Simulation summary

1. Mg5STe4 [I4/mmm]: PET-MAD-S 1.6 (machine-learned potential) lowest zone-center optical phonon frequency (negative if imaginary) -125.6 cm^-1
2. Bi2Te2S [R-3m], +3.6% biaxial strain in the (0001) plane, other dimensions held: PBE+D3(BJ) ⟨dNN⟩ 3.058 Å, minimum first-shell distance around Te 3.078 Å, distance from Te to its farthest first-shell neighbor 3.078 Å
3. molybdenum disulfide (MoS₂), sheet, uniaxial Δa/a0 = +3% at fixed transverse dimensions, with a the shortest lattice vector: REBO (force field) (remark: without LO-TO splitting) highest-frequency Γ mode without LO–TO splitting 498 cm^-1
4. Mg2Zn [P-6m2]: GGA-PBE ΔHf 0.00 eV per atom
5. TaHfN₂ [P6̄m2]: GGA-PBE cell volume per atom 11.3 Å³/atom
6. SiGe [Imm2]: PET-MAD-S 1.6 (machine-learned potential) cell volume per atom 21.4 Å³/atom
7. SnHfO₄ [P4̄m2]: PW91 computed band-gap energy 1.68 eV
8. ZnCdTe₂ [P3m1]: PBE+D3 (remark: without LO-TO splitting) highest-frequency Γ mode without LO–TO splitting 173 cm^-1